Calculated properties

When the (0001) surface of Rh2NiAl4 in R-3m (6.7 Å film) is calculated with r2SCAN, the density of states N(E) averaged over approximately E<sub>F</sub> ± 0.2 eV is 0.446 states/eV per atom.
We ran r2SCAN+rVV10 on the (100) surface plane of intermetallic Nb<sub>8</sub>Ni in I4/mmm, No. 139 (film 14.3 angstroms in thickness) and found that its density of states N(E) averaged over approximately E<sub>F</sub> ± 0.2 eV is 1.070 states/eV per atom.
When a (0001)-cut slab of AsTe<sub>2</sub> (approximately 11 Å thick, with S on the outermost Te sites) is calculated with r2SCAN (remark: doubtful), the density of states N(E) averaged over approximately E<sub>F</sub> ± 0.2 eV is 0.549 states/eV per atom.
When the (001) surface plane of intermetallic MnCo<sub>5</sub>Ga<sub>6</sub> in Immm, No. 71 (film 6.0 angstroms in thickness) is calculated with r2SCAN+rVV10 (remark: doubtful), the density of states N(E) averaged over approximately E<sub>F</sub> ± 0.2 eV is 0.343 states/eV per atom, the spin polarization near the Fermi level is -0.26 % and the highest spin magnetic moment among all atomic sites is 3.599 Bohr magnetons.
When the (10-10) surface plane of intermetallic Ni<sub>3</sub>Au<sub>2</sub>CuSn<sub>6</sub> in P-31m, No. 162 (film 18.3 angstroms in thickness) is calculated with r2SCAN+rVV10, the density of states N(E) averaged over approximately E<sub>F</sub> ± 0.2 eV is 0.500 states/eV per atom.
When the (11-20) surface plane of ordered Ba<sub>0.75</sub>Ca<sub>0.25</sub> in P-6m2, No. 187 (film 6.3 angstroms in thickness) is calculated with r2SCAN (remark: doubtful: a label or description may not fit the structure that was computed), the density of states N(E) averaged over approximately E<sub>F</sub> ± 0.2 eV is 1.649 states/eV per atom.
When the (100) surface plane of Cr<sub>2</sub>La<sub>2</sub>CSi<sub>2</sub> in I4/mmm, No. 139 (film 6.0 angstroms in thickness) is calculated with r2SCAN (remark: doubtful), the density of states N(E) averaged over approximately E<sub>F</sub> ± 0.2 eV is 0.529 states/eV per atom, the spin polarization near the Fermi level is 20.27 % and the highest spin magnetic moment among all atomic sites is 2.593 Bohr magnetons.
When the (110) surface plane of intermetallic Cr<sub>4</sub>Al in I4/m, No. 87 (film 9.0 angstroms in thickness) is calculated with PBEsol, the density of states N(E) averaged over approximately E<sub>F</sub> ± 0.2 eV is 0.740 states/eV per atom.
When the (10-10) surface plane of intermetallic Sc<sub>4</sub>RhPd<sub>2</sub>Ag in R-3m, No. 166 (film 6.7 angstroms in thickness) is calculated with HSE06, the density of states N(E) averaged over approximately E<sub>F</sub> ± 0.2 eV is 0.582 states/eV per atom.
When the (11-20) surface plane of AlB2-type Zn<sub>2</sub>Sc (film 8.6 angstroms in thickness) is calculated with HSE06, the density of states N(E) averaged over approximately E<sub>F</sub> ± 0.2 eV is 0.756 states/eV per atom.
When the (10-10) surface plane of Ca<sub>3</sub>NiAl<sub>3</sub>Si<sub>2</sub> (calcium nickel aluminum silicide) in P-62m, No. 189 (film 17.7 angstroms in thickness) is calculated with HISS, the density of states N(E) averaged over approximately E<sub>F</sub> ± 0.2 eV is 0.428 states/eV per atom.
When the (10-10) surface plane of intermetallic Ca<sub>2</sub>Pd<sub>4</sub>InSn in P-3m1, No. 164 (film 11.8 angstroms in thickness) is calculated with AM05, the density of states N(E) averaged over approximately E<sub>F</sub> ± 0.2 eV is 0.507 states/eV per atom.
When the (010) surface plane of intermetallic Pd<sub>4</sub>Au<sub>5</sub> in Immm, No. 71 (film 8.5 angstroms in thickness) is calculated with r2SCAN+SOC, the density of states N(E) averaged over approximately E<sub>F</sub> ± 0.2 eV is 0.792 states/eV per atom.
When the (001) surface plane of Co<sub>2</sub>Ge (cobalt germanide) in P4/nmm, No. 129 (film 17.5 angstroms in thickness) is calculated with r2SCAN, the density of states N(E) averaged over approximately E<sub>F</sub> ± 0.2 eV is 0.723 states/eV per atom, the spin polarization near the Fermi level is -38.44 % and the highest spin magnetic moment among all atomic sites is 1.641 Bohr magnetons.
When CsCuF<sub>3</sub> (cesium copper fluoride) in P4/mbm, No. 127 is calculated with vdW-DF-cx, the density of states N(E) averaged over approximately E<sub>F</sub> ± 0.2 eV is 0.232 states/eV per atom and the highest spin magnetic moment among all atomic sites is 0.000 Bohr magnetons.
When the (010) surface plane of intermetallic Ag<sub>5</sub>Sn in C2/m, No. 12 (film 8.8 angstroms in thickness) is calculated with HSE06, the density of states N(E) averaged over approximately E<sub>F</sub> ± 0.2 eV is 0.197 states/eV per atom.